DFT results

Q: What does RPBE//rev-vdW-DF2 give for CpH adsorbed on Al-terminated Ni2Al3(10-11) (remark: the same calculation in rev-vdW-DF2 missed its lab check on binding energies)?
A: The adsorption free energy in the harmonic approximation at 200 °C and 10 Pa is 0.34 eV, the adsorption free energy in the harmonic approximation at 300 °C and 10 Pa is 0.62 eV and the adsorption free energy in the harmonic approximation at 400 °C and 10 Pa is 0.89 eV.

Q: What does rev-vdW-DF2 give for O2* on Al/Ru-terminated RuAl(110) (remark: this method missed its lab check on binding energies; some starts fell apart, so it may be short-lived)?
A: The adsorption free energy in the harmonic approximation at 200 °C and 10 Pa is -1.07 eV, the adsorption free energy in the harmonic approximation at 300 °C and 10 Pa is -0.82 eV and the adsorption free energy in the harmonic approximation at 400 °C and 10 Pa is -0.58 eV.

Q: What does rev-vdW-DF2 give for Cu(acac)2 adsorbed on Al/Cu-terminated θ-CuAl2(101) (acac: acetylacetonate) (remark: this method missed its lab check on binding energies; some starts fell apart, so it may be short-lived)?
A: The adsorption free energy in the harmonic approximation at 200 °C and 10 Pa is -3.01 eV, the adsorption free energy in the harmonic approximation at 300 °C and 10 Pa is -2.71 eV and the adsorption free energy in the harmonic approximation at 400 °C and 10 Pa is -2.41 eV.

Task: estimate the RPBE//rev-vdW-DF2 result for Al(MeCp) adsorbed on Al-terminated D023-ZrAl3(110) (remark: the same calculation in rev-vdW-DF2 missed its lab check on binding energies).
Answer: adsorption free energy in the harmonic approximation at 200 °C and 10 Pa 0.15 eV, adsorption free energy in the harmonic approximation at 300 °C and 10 Pa 0.41 eV and adsorption free energy in the harmonic approximation at 400 °C and 10 Pa 0.67 eV